Computed values

| compound | system | functional | remark | result |
|---|---|---|---|---|
| amorphous mixed oxide of indium, gallium and zinc in the atomic proportions 4:1:1 | In atom (bonded to 6 O at 2.08 to 2.27 Å), pristine structure from quench run 3 | r²SCAN with semicore states | such values missed their lab check, which had only other elements; a learned potential made the glass | ¹¹⁵In C_Q 104 MHz |
| amorphous mixed oxide of indium, gallium and zinc in the atomic proportions 5:1:3 | In atom (bonded to 6 O; 3.02 Å from the defect) at interstitial H (charge +1; as a hydroxyl; nearest metals In at 2.5 Å, In at 2.5 Å, In at 3.0 Å, In at 3.0 Å and In at 3.0 Å) | HSE06 on r²SCAN geometries | such values missed their lab check, which had only other elements; a learned potential made the glass | ¹¹⁵In C_Q -146 MHz |
| amorphous InZnO_x (In/Zn = 1/1) | In atom (bonded to 5 O at 2.07 to 2.32 Å), pristine structure from quench run 3 | HSE06 on r²SCAN geometries | such values missed their lab check, which had only other elements; a learned potential made the glass | ¹¹⁵In C_Q 195 MHz |
| amorphous InGaO_x (In/Ga = 3/1) | In atom (bonded to 6 O; 3.32 Å from the defect) at interstitial H (charge +1; as a hydroxyl; nearest metals Ga at 2.4 Å, In at 2.5 Å, Ga at 2.5 Å, In at 2.6 Å and In at 3.3 Å) | HSE06 on r²SCAN geometries | such values missed their lab check, which had only other elements; a learned potential made the glass; the sign means little, as η is near 1 | ¹¹⁵In C_Q 147 MHz |
| amorphous In-Ga-Zn oxide (In:Ga:Zn = 2:1:1) | In atom (bonded to 5 O at 2.05 to 2.22 Å), defect-free, quenched sample 7 | DFT (r2SCAN) | such values missed their lab check, which had only other elements; a learned potential made the glass | ¹¹⁵In C_Q -169 MHz; electric field gradient asymmetry parameter 0.52 |
| amorphous In-Ga-Zn oxide (In:Ga:Zn = 1:3:6) | In atom (bonded to 5 O; 2.54 Å from the defect) at interstitial H (charge +1; as a hydroxyl; nearest metals Zn at 2.5 Å, In at 2.5 Å, Zn at 2.8 Å, In at 2.8 Å and Zn at 2.8 Å) | DFT (r2SCAN) | such values missed their lab check, which had only other elements; a learned potential made the glass | ¹¹⁵In C_Q 232 MHz; electric field gradient asymmetry parameter 0.21 |
| InGaZnO4 in a low-density amorphous state at 5.53 g/cm³ | In atom (bonded to 6 O; 3.74 Å from the defect) at an O vacancy (charge +2; the missing O was bonded to 2 In and 2 Zn; nearest metals In at 2.0 Å, Zn at 2.5 Å, In at 2.6 Å, Zn at 3.1 Å and Zn at 3.3 Å) | LAK on r²SCAN geometries | such values missed their lab check, which had only other elements; a learned potential made the glass; includes a lasting rearrangement of the glass | ¹¹⁵In C_Q 205 MHz |
| amorphous mixed oxide of indium, gallium and zinc in the atomic proportions 4:2:3 | In atom (bonded to 6 O; 3.90 Å from the defect) at interstitial H (charge -1; as H on metal; nearest metals Zn at 1.6 Å, Zn at 2.0 Å, Ga at 2.5 Å, In at 3.2 Å and In at 3.2 Å) | HSE06 on r²SCAN geometries | such values missed their lab check, which had only other elements; a learned potential made the glass; usually not the lowest form at this charge | ¹¹⁵In C_Q -269 MHz |
| amorphous In-Ga-Zn oxide (In:Ga:Zn = 10:1:1) | In atom (bonded to 5 O at 2.09 to 2.30 Å), defect-free, quenched sample 3 | DFT (r2SCAN) | such values missed their lab check, which had only other elements; a learned potential made the glass; the sign means little, as η is near 1 | ¹¹⁵In C_Q -169 MHz; electric field gradient asymmetry parameter 0.97 |
| amorphous InZnO_x (In/Zn = 5/1) | In atom (bonded to 6 O at 2.10 to 2.36 Å), pristine structure from quench run 1 | LAK on r²SCAN geometries | such values missed their lab check, which had only other elements; a learned potential made the glass | ¹¹⁵In C_Q 188 MHz |
| amorphous InZnO_x (In/Zn = 2/1) | In atom (bonded to 5 O; 3.21 Å from the defect) at interstitial H (charge +1; as a hydroxyl; nearest metals Zn at 2.7 Å, In at 2.7 Å, In at 2.9 Å, Zn at 3.0 Å and In at 3.2 Å) | HSE06 on r²SCAN geometries | such values missed their lab check, which had only other elements; a learned potential made the glass | ¹¹⁵In C_Q 220 MHz |
| a-In2O3 | In atom (bonded to 5 O at 2.02 to 2.60 Å), pristine structure from quench run 1 | DFT (r2SCAN) | such values missed their lab check, which had only other elements; a learned potential made the glass; the sign means little, as η is near 1 | ¹¹⁵In C_Q -315 MHz; electric field gradient asymmetry parameter 0.98 |
| amorphous In-Ga-Zn oxide (In:Ga:Zn = 2:1:3) | In atom (bonded to 5 O; 3.03 Å from the defect) at interstitial H (charge +1; as a hydroxyl; nearest metals Zn at 2.5 Å, In at 2.7 Å, In at 2.7 Å, In at 2.7 Å and Zn at 2.9 Å) | DFT (r2SCAN) | such values missed their lab check, which had only other elements; a learned potential made the glass; includes a lasting rearrangement of the glass | ¹¹⁵In C_Q 230 MHz; electric field gradient asymmetry parameter 0.83 |
| amorphous InGaO_x (In/Ga = 1/1) | In atom (bonded to 6 O; 2.73 Å from the defect) at interstitial H (charge -1; as a hydroxyl; nearest metals Ga at 2.6 Å, In at 2.6 Å, In at 2.6 Å, In at 2.7 Å and In at 3.2 Å) | DFT (r2SCAN) | such values missed their lab check, which had only other elements; a learned potential made the glass; it may ionize in a larger cell; metals trap two of the electrons, and in HSE06 such forms are almost never as stable as charge +1 | ¹¹⁵In C_Q -97 MHz; electric field gradient asymmetry parameter 0.33 |
| amorphous mixed oxide of indium, gallium and zinc in the atomic proportions 1:3:2 | In atom (bonded to 4 O at 2.01 to 2.08 Å), pristine structure from quench run 7 | HSE06 on r²SCAN geometries | such values missed their lab check, which had only other elements; a learned potential made the glass | ¹¹⁵In C_Q -219 MHz |
| amorphous mixed oxide of indium, gallium and zinc in the atomic proportions 5:1:6 | In atom (bonded to 7 O at 2.13 to 2.56 Å), pristine structure from quench run 1 | HSE06 on r²SCAN geometries | such values missed their lab check, which had only other elements; a learned potential made the glass | ¹¹⁵In C_Q 254 MHz |
| amorphous mixed oxide of indium, gallium and zinc in the atomic proportions 2:1:2 | In atom (bonded to 6 O; to 5 O without the defect; 2.50 Å from the defect) at interstitial H (charge -1; as a hydroxyl; nearest metals Zn at 2.3 Å, In at 2.5 Å, Zn at 2.5 Å, In at 2.6 Å and Ga at 2.7 Å) | DFT (r2SCAN) | such values missed their lab check, which had only other elements; a learned potential made the glass; it may ionize in a larger cell; metals trap two of the electrons, and in HSE06 such forms are almost never as stable as charge +1; includes a lasting rearrangement of the glass; the sign means little, as η is near 1 | ¹¹⁵In C_Q 152 MHz; electric field gradient asymmetry parameter 0.96 |
| amorphous mixed oxide of indium, gallium and zinc in the atomic proportions 2:3:1 | In atom (bonded to 6 O at 2.04 to 2.33 Å), pristine structure from quench run 1 | DFT (r2SCAN) | such values missed their lab check, which had only other elements; a learned potential made the glass; the sign means little, as η is near 1 | ¹¹⁵In C_Q -163 MHz; electric field gradient asymmetry parameter 0.96 |
| amorphous mixed oxide of indium, gallium and zinc in the atomic proportions 3:1:1 | In atom (bonded to 5 O; 3.76 Å from the defect) at interstitial H (charge -1; as a hydroxyl; nearest metals In at 2.7 Å, In at 2.7 Å, In at 2.9 Å, In at 3.0 Å and Ga at 3.0 Å) | DFT (r2SCAN) | such values missed their lab check, which had only other elements; a learned potential made the glass; metals trap two of the electrons, and in HSE06 such forms are almost never as stable as charge +1 | ¹¹⁵In C_Q -81 MHz; electric field gradient asymmetry parameter 0.39 |